Calculated properties

At the PBEsol (partly with r2SCAN force constants) + T-matrix level, Si$_{\mathrm{Ga}}$ in wurtzite gallium nitride (defect charge of +1) (remark: not checked against measurements; the defect's scattering is probably a little low; a weak resonance can come from the cell's size) shows a resonance frequency for phonon scattering of 7.3 THz.
At the transition-state theory on optB88-vdW//r2SCAN+rVV10 level, the reaction Hf(OiPr)4 → C12H27HfO4* + H* (by C-H scission; Hf(OiPr)4 = tetraisopropoxohafnium) at a full inhibitor layer of (dimethylamino)trimethylsilane (bound by SiMe3(NMe2) → SiC5H14N* + ½ H2; 1.9 per nm²) on Ru (0001), bare (1.57 nm² periodic slab, gas held at 10 Pa) (remark: not checked against measurements; an unconfirmed saddle; assumes that the H is carried off; the inhibitors move aside, over an unknown barrier; with estimated vibrations) shows a log10 of the net rate per site in s⁻¹ at 150 °C, ignoring competing reactions of -0.6, a log10 of the net rate per site in s⁻¹ at 250 °C, ignoring competing reactions of -1.4 and a log10 of the net rate per site in s⁻¹ at 350 °C, ignoring competing reactions of -1.9.
At the r2SCAN molecular dynamics level, one impact of a neutral 50 eV Ar atom on fluorinated monoclinic HfO2(-111), with 18.3 F per nm² (incident along the normal, aimed at a point 0.1 Å from the middle of the widest gap between the top atoms, on a line that passes 1.73 Å from F 1.0 Å above the top and 1.85 Å from F 0.3 Å above the top, slab at 0 K, depths below the host's highest atom, negative above it) (remark: one trajectory, not a mean) shows an instantaneous separation r between the projectile and its nearest neighbour at 25.2 fs of 1.52 Å, an instantaneous separation r between the projectile and its nearest neighbour at 31.8 fs of 1.84 Å, an instantaneous separation r between the projectile and its nearest neighbour at 38.7 fs of 1.71 Å, an instantaneous separation r between the projectile and its nearest neighbour at 46.1 fs of 2.23 Å, an instantaneous separation r between the projectile and its nearest neighbour at 61.5 fs of 3.40 Å and an instantaneous separation r between the projectile and its nearest neighbour at 69.3 fs of 3.87 Å.
At the r2SCAN+rVV10//rev-vdW-DF2 level, the reaction 1/4 CoSi(s) + SiHCl3(g) → 1/4 CoSi2(s) + 3/4 SiCl4(g) + 1/2 H2(g) (remark: not checked against measurements) shows an electronic contribution to the reaction energy of -0.06 eV, a ΔG at 200 °C with each gas at 1 bar of -0.13 eV, a ΔG at 300 °C with each gas at 1 bar of -0.14 eV and a ΔG at 400 °C with each gas at 1 bar of -0.16 eV.
According to LDA on r2SCAN+rVV10 geometries, W in place of Hf at the 180° domain wall on (010) in polar orthorhombic (Pca21) HfO2 (with the tetragonal pattern reversed and the polar layers in register, which is locally Pbca, charge +2, defect at (0, 0, 0) of the non-polar parent's cell, one defect per 53 Å² of wall, wall moving with oxygen crossing the cation plane) (remark: not checked against measurements; uncorrected for its images' field, which can attract the wall) has an activation energy of the single wall step that crosses the defect, taken in the easier direction of 1.045 eV, a ΔE‡ of the domain-wall step through the defect, harder direction of 1.058 eV, a largest overall uphill energy for the domain wall to get past the defect, easier of the two directions of 1.110 eV and a largest overall uphill energy for the domain wall to get past the defect, harder of the two directions of 1.111 eV.
According to ωB97M-V//ωB97X-D3(BJ), gaseous SiMe2Et (name: ethyldimethylsilicon) has an adiabatic electron affinity EA_ad of 0.98 eV.
At the LAK on r2SCAN geometries level, an O atom (bonded to 1 Ga and 3 Zn; 3.17 Å from the defect) at interstitial H (charge -1; as H on metal; nearest metals Zn at 1.6 Å, Zn at 1.7 Å, Zn at 2.2 Å, Zn at 2.8 Å and Zn at 3.2 Å) in a-GaZnO (Ga:Zn = 1:5) (remark: such values missed their lab check; a learned potential made the glass; usually not the lowest form at this charge; includes a lasting rearrangement of the glass) shows a nuclear quadrupole coupling constant C_Q of ¹⁷O of 2.85 MHz.
At the r2SCAN+rVV10 level, one Kr atom in amorphous SiOC (9 at.% C, no H, modeled as Si$_{42}$C$_{10}$O$_{64}$) (at rest in the lowest-energy site of one cell, centered 3.48 Å from the nearest atom of the pristine glass, shortest contact Kr–O 3.49 Å) (remark: the glass is a bond-switching model) shows a highest harmonic eigenfrequency of the guest with the glass immobilised of 50 cm-1, a 2nd highest harmonic vibrational wavenumber of the guest in the rigid glass of 40 cm-1 and a 3rd highest harmonic frequency of the guest (host atoms fixed) of 30 cm-1.
At the ωB97M-V//ωB97X-D3(BJ) level, the gas-phase dissociative ionization e⁻ + BMe → B + CH3⁺ + 2 e⁻ (remark: not checked against measurements) shows a thermodynamic energy threshold E$_{thr}$ at 0 K of 13.79 eV.
According to PBE0-D3(BJ)/SMD//B3LYP-D4 with 12 explicit outer waters, the aqueous equilibrium [In(H2O)6]³⁺ + H2PO4⁻ ⇌ [In(H2PO4)(H2O)5]²⁺ + H2O (ligand, in any protonation state: phosphate) (remark: the same calculation in ωB97M-V/SMD missed its lab check; the method's mean absolute error on like measurements is 2.2 log units) has a log10 of the complex formation constant at 25 °C of 1.9.
At the PBE0-D3(BJ) level, the gas-phase reaction W(NMe2)6 + NH3 → W(NH2)(NMe2)5 + HNMe2 (remark: not checked against measurements; the barrier from the reactants' complex may be much higher) shows a H$_{TS}$ − ΣH(separated reactants) at 298 K, one step of 246.3 kJ/mol and an activation entropy ΔS‡ at 298 K and 1 bar, elementary step, referenced to the isolated reactants of -172 J/(mol K).
At the a collision-limit estimate on ωB97M(2)//PBE0-D3(BJ) level, the gas-phase reaction RhCp(cod) → RhCp + cod (cod: 1,5-cyclooctadiene) (remark: not checked against measurements) shows a common logarithm of an upper bound on the high-pressure-limit rate constant in s⁻¹ at 200 °C of -23.6, a common logarithm of an upper bound on the high-pressure-limit rate constant in s⁻¹ at 300 °C of -16.0 and a common logarithm of an upper bound on the high-pressure-limit rate constant in s⁻¹ at 400 °C of -10.6.
At the r2SCAN+rVV10//rev-vdW-DF2 level, solid Si2H6S (SMILES [SiH3]S[SiH3]) (molecular crystal, space group Pbcn, 8 formula units per primitive cell) (remark: the same calculation in rev-vdW-DF2 missed its lab check on differences between like compounds; melting and decomposition are ignored) shows a decadic logarithm of the saturation pressure p$_{sat}$ in Pa at -100 °C of 0.1, a decadic logarithm of the saturation pressure p$_{sat}$ in Pa at -50 °C of 3.4, a decadic logarithm of the saturation pressure p$_{sat}$ in Pa at 0 °C of 5.4, a decadic logarithm of the saturation pressure p$_{sat}$ in Pa at 25 °C of 6.2 and a temperature at which the vapour pressure of the solid reaches 1 Torr of 201 K.
At the RPBE on rescaled rev-vdW-DF2 geometries level, a single Hf-for-Al substitution 4.2 Å under the mixed Al–Ni termination of NiAl(110) (remark: the same calculation in rev-vdW-DF2 missed its lab check on pure metals) shows a substitution energy of Hf for Al relative to bulk Hf and bulk Al of 0.75 eV.
At the DFT (r2SCAN) level, an In atom (bonded to 5 O; 3.60 Å from the defect) at an O vacancy holding one H (charge +1; as H on metal; the missing O was bonded to 2 Ga and 1 Zn; nearest metals Zn at 2.0 Å, Ga at 2.5 Å, Ga at 3.3 Å, In at 3.6 Å and In at 3.7 Å) in low-density amorphous InGaZnO$_{4}$ (4.75 g/cm³) (remark: not checked against measurements; a learned potential made the glass; includes a lasting rearrangement of the glass; without the cell's charged background, about 0.2 eV higher per unit of positive charge; with the core hole its sign may differ) shows an In 1s XPS binding energy shift (initial-state approximation) referenced to the mean of all In sites in the defect-free film of 0.31 eV and an initial-state contribution to the In 1s binding energy shift, referenced to the same atom with no defect present of -0.21 eV.
According to ωB97M-V//ωB97X-D3(BJ), the gas-phase dissociation Mg(OMe) → Mg + OCH3 (remark: not checked against measurements) has a BDE(0 K) of 2.22 eV.
At the r2SCAN+rVV10 level, the reaction HfCl4 → HfCl3* + Cl* at a full inhibitor layer of aniline (bound by aniline + OH* → C6H6N* + H2O; 4.2 per nm²), less one molecule per cell, on Cu$_{2}$O(100) with a bridging OH density of 5.6 nm⁻², as a model of the native oxide on Cu (A = 1.43 nm² per cell) (remark: not checked against measurements; a lower path may exist; the top may be a constrained point on the way into the layer) shows an energy of the transition state with respect to the separated reactants of -0.65 eV and a ΔE$_{TS}$, inhibited minus uninhibited surface, each at its best site of 0.59 eV.
At the HSE06//r2SCAN+rVV10 level, the removal of one surface atom as SiF(g) on Si(111) terminated with 1 ML H (one per top Si atom) and loaded with 0.9 HF/nm² (surface area of 1.15 nm² per cell) (remark: not checked against measurements; a rebuilt layer, which a real surface needn't reach; an upper bound) shows an E$_{removal}$ (easiest site found, any ligands from the surface) of 6.28 eV.
At the PBE0-D3(BJ) on r2SCAN+rVV10 geometries level, the reaction Si-F + H2O → Si-OH + HF of one molecule with one Si-F bond in 7 at.% F-doped silica glass (SiOF) modeled as Si$_{36}$F$_{8}$O$_{68}$ (one 1.58 Å bond taken as typical, bond lengths at the attacked Si: 1.58 Å to F and 1.60, 1.61, 1.61 Å to O, outgoing F attached to 1 Si) (remark: not checked against measurements; the glass is a bond-switching model) shows an energy of the molecular precursor state relative to the gas-phase molecule plus the empty glass of 0.06 eV.
According to rev-vdW-DF2, the reaction CH3O* → CH3* + O* on Ni/Si-terminated NiSi(111) (remark: not checked against measurements) has an energy change of the surface reaction, each species adsorbed on its own of -1.38 eV.
At the ωB97M-V//r2SCAN+rVV10 level, tBuOH adsorbed on bare anatase TiO2(101) (associative (non-dissociative) adsorption at 0.86 nm⁻²) shows an E$_{ads}$ (negative for stable adsorption) of -1.32 eV.
According to hybrid DFT (HSE06), a vacancy of Si next to interstitial H in Si2N2O (space group Cmc21) (in its lowest form at each charge) (remark: the supercell may bias an open shell's anisotropy; not checked against measurements) has a lowest eigenvalue of the elastic dipole tensor in charge state -2, with the Fermi level at the VBM (positive for lattice expansion) of 1.0 eV, a median eigenvalue of P$_{ij}$ for q = -2 and E$_{F}$ = E$_{v}$ (positive = lattice expansion) of 8.3 eV and a largest principal elastic dipole component, q = -2, Fermi level referenced to and set at the VBM (positive sign for lattice dilation) of 12.2 eV.
According to RPBE//PBE0-D3(BJ), the gas-phase reaction AlH2(N(CH3)2) → AlH(N(CH3)2) + H (remark: not checked against measurements) has a reaction enthalpy Δ$_{r}$H at T = 298 K of 328.5 kJ/mol.
According to DFT (r2SCAN), the Lu adatom on Al-terminated L12 Al3Lu(110) (lowest-energy termination, no surface reconstruction) (remark: not checked against measurements; its lowest form is Lu on Al's site plus Al adatom; uses lower magnetic states in which it wasn't relaxed; this ideal face wouldn't be stable in equilibrium) has a jump attempt frequency across [001] in Vineyard's harmonic transition state theory of 8.3 THz and an abs(ν‡), imaginary mode at the transition state, across [001] of 1.2 THz.